Computed values

[r²SCAN ΔSCF] amorphous In-Ga-Zn oxide (In:Ga:Zn = 1:1:4), Ga atom (with a share of the trapped electrons; neighbours O at 1.89, 1.90 and 2.00 Å; nearest metal Ga at 2.65 Å; 1.51 Å from the defect) at an O vacancy (charge 0; the missing O was bonded to 2 Ga and 2 Zn; nearest metals Ga at 1.5 Å, Ga at 1.6 Å, Zn at 2.5 Å, Zn at 2.8 Å and Zn at 3.3 Å) (remark: not checked against measurements; a learned potential made the glass; includes a lasting rearrangement of the glass): Ga 2p chemical shift in binding energy, referenced to the average of all Ga sites in the defect-free film = -0.49 eV
[HSE06] corundum (Al2O3), Ta(i) center, charge +2, spin 1/2, about Ci symmetry, nucleus: Al with 6 O at 1.82 to 2.02 Å, 3.71 Å from the atom with the most spin, mean of 4 alike (remark: this charge is never the stable one; the isotropic part lacks core polarization): ²⁷Al isotropic hyperfine coupling constant = 9.36 MHz, ²⁷Al anisotropic hyperfine constant b (A∥ = a + 2b) = 0.78 MHz
[r²SCAN on HSE06 geometries] zinc-blende GaP (F-43m), Si on P's site, charge 0, spin 1/2, about Cs symmetry (remark: probably depends on the cell's size; sensitive to the k-mesh): sum of Ga atomic spin populations = 0.18 electrons, sum of P atomic spin populations = 0.66 electrons, sum of Si atomic spin populations = 0.17 electrons
[r2SCAN] amorphous indium gallium zinc oxide with an atomic ratio of In:Ga:Zn = 10:1:1, O atom (bonded to 3 In and 1 Zn; 3.25 Å from the defect) at an O vacancy holding two H (charge 0; as two H on metals; the missing O was bonded to 2 In and 1 Ga; nearest metals In at 1.8 Å, In at 2.1 Å, Ga at 2.9 Å, In at 3.2 Å and In at 3.5 Å) (remark: not checked against measurements; a learned potential made the glass; with the core hole its sign may differ): initial-state oxygen 1s core-electron binding energy minus its mean value in the film without defects = 0.14 eV, O 1s BE shift (initial state only, same atom, defective minus pristine) = 0.11 eV
[LAK ΔSCF on r²SCAN geometries] amorphous ternary oxide containing indium and zinc in a mole ratio of 1 to 1, O atom (of a hydroxyl; neighbours Zn at 2.04 Å (which has 4 O), Zn at 2.11 Å (5 O), Zn at 2.14 Å (4 O); H at 0.974 Å; 0.97 Å from the defect) at interstitial H (charge -1; as a hydroxyl; nearest metals Zn at 2.4 Å, Zn at 2.5 Å, Zn at 2.6 Å, Zn at 2.8 Å and In at 3.3 Å) (remark: a learned potential made the glass; it may ionize in a larger cell; metals trap two of the electrons, and in HSE06 such forms are almost never as stable as charge +1; without the cell's charged background, about 0.2 eV higher per unit of positive charge): O 1s chemical shift in binding energy, referenced to the average of all O sites in the defect-free film = 1.05 eV
[r²SCAN + one-dimensional multiphonon theory with HSE06 coupling] 4H-SiC, (As(Si)–V(Si)) defect complex, hexagonal and quasi-cubic Si sites, net spin 2 μB at charge +1 and 3 μB at charge 0, metastable configuration at charge +1 (remark: the same atoms are lower as another defect; may be a broken-symmetry spin state; the spin is unsure; such values missed their lab check badly, and real capture can be far faster): direct NMP hole capture cross section, 300 K, charge state 0 = 9.7e-16 cm²
[HSE06 on r²SCAN+rVV10 geometries] (Zn, Hf) co-doped layered hexagonal GaN with 8.33% Zn and 8.33% Hf on the cation sites, layers held flat, epitaxially strained to the (0001) plane of the wurtzite phase at -2% biaxial strain, single Ga40Zn4Hf4N48 SQS (remark: not checked against measurements): E_VBM − E_VBM(wurtzite film), aligned at the anions = 0.07 eV, conduction-band minimum (CBM) position vs. that of the WZ film, with energies lined up at the anions = -0.06 eV
[PBEsol + non-self-consistent spin-orbit coupling on rescaled r²SCAN geometries] TaP (I41md), free-standing 0.57 nm thick (001) film, 4 atomic layers, unlike faces with the top one Ta-terminated, with 9 H atoms/nm² adsorbed in an ordered layer on the top face (remark: the relaxation wasn't fully converged; functionals differ widely on its moments): N(EF) per atom of the conductor = 0.824 states/(eV atom)
[PBEsol (partly with r²SCAN force constants) + T-matrix] zinc-blende GeSi (F-43m), Ni(i) center, modeled as ordered, uncharged defect (remark: not checked against measurements; the real, disordered material conducts heat much less well; rough, as an atom is too loosely held to be harmonic): lowest resonance frequency of phonon scattering from scattering phase shifts, sharp and broad resonances alike = 1.6 THz
[RPBE//rev-vdW-DF2] adsorbed H atom on Al/Ni-terminated NiAl(110) in the presence of preadsorbed Ni (22.4 atoms nm⁻²), 0.94 nm² surface supercell (remark: the same calculation in rev-vdW-DF2 missed its lab check on clean surfaces): formation energy relative to H2(g) = -0.46 eV, change in adsorption energy relative to the clean surface (positive = weaker binding) = -0.29 eV
[transition-state theory with Eckart tunneling on r²SCAN-D4//ωB97X-D3(BJ) (ωB97X-V for some structures)] vapor-phase ligand metathesis of RuCl4 with Si2H6 giving RuHCl3 and SiH3SiH2Cl (remark: not checked against measurements; a ground state's spin is unsure; a lower saddle may exist): log₁₀[k∞(100 °C)/(cm³ molec⁻¹ s⁻¹)] = -21.6, log₁₀[k∞(200 °C)/(cm³ molec⁻¹ s⁻¹)] = -20.0, log₁₀[k∞(300 °C)/(cm³ molec⁻¹ s⁻¹)] = -18.9, log₁₀[k∞(400 °C)/(cm³ molec⁻¹ s⁻¹)] = -18.1
[PBEsol on HSE06 geometries] MgO, (Ga(Mg)–V(Mg)) defect complex, +2 charge state, S = 3/2, near-C2v symmetry: sum of Ga atomic spin populations = 0.00 electrons, sum of Mg atomic spin populations = -0.04 electrons, sum of O atomic spin populations = 3.04 electrons